Formula, Space group, System, Functional, Remark, Result, expt.
HfPb₂GeO₈, "Cmm2, #35", at the lattice parameters of HfSn₂GeO₈, evGW0@r2SCAN, -, theoretical smallest direct gap 2.207 eV, -
1T-hafnium(IV) selenide, -, "[11̄00], [112̄0] shear strain component = +3.6%", r2SCAN+rVV10, -, energy relative to the unstrained cell 5.227 meV/atom; shear stress 1.843 GPa, -
Fe₆In₅Pb, "Immm, #71", -, PET-OMat-S (machine-learned potential), -, energy of formation 0.14 eV/atom, -
β-cristobalite SiO2, I-42d, +3.6% shear strain between [110] and [001], WC, -, theoretical band gap 5.82 eV, "unstrained SiO2 (amorphous, fused silica): band gap = 8.9 eV"
Na₂PdO₂, "R3̄m, #166", -, PBEsol, doubtful: the cell is unstable against strain in DFT, elastic constant C11 29.30 GPa; elastic constant C12 81.19 GPa; elastic constant C13 9.80 GPa; elastic constant C33 31.73 GPa; elastic constant C44 1.45 GPa, -
Ba2CaLaSb2, P-4m2, on the lattice of Ba2CaScSb2, PBEsol, -, theoretical band gap 0.00 eV, -
Pb₃SnSe₄, "C2/m, #12", -, PET-MAD-S 1.6 (machine-learned potential), -, energy of formation -0.62 eV/atom, -
MgHfAu₂, "Fm3̄m, #225", -, LDA, -, density of states within about 0.2 eV of the Fermi level 0.478 states/eV per atom; mean Fermi velocity 6.697 10⁵ m/s, -
LaYV₂O₈, "I4̄m2, #119", pressurized to 3 GPa, r2SCAN, -, lattice constant a 7.236 Å; lattice constant c 6.384 Å; density 4.548 g/cm³; mean distance to the nearest neighbour 1.814 Å; shortest distance from La to its first shell of neighbours 2.386 Å; longest distance from La to its first shell of neighbours 2.531 Å, -
Sc2HfCu, P4/mmm, +1% uniaxial strain along [001], r2SCAN, without LO-TO splitting, top optical phonon 184 cm-1, -
CaHOF, "R3m, #160", "(0001) biaxial strain, ε = +0.8%", PBEsol, -, lowest optical phonon at the zone centre (negative if imaginary) 226.0 cm⁻¹; mean electronic relative permittivity 2.314; long-wavelength refractive index (mean over directions) 1.521; birefringence (extraordinary less ordinary index) -0.059, -
barium hexafluoroiridate(IV) (BaIrF₆), "R3̄m, #166", "(112̄0) biaxial strain, ε = -1.5%", LDA, -, net moment 0.12 μB/atom, -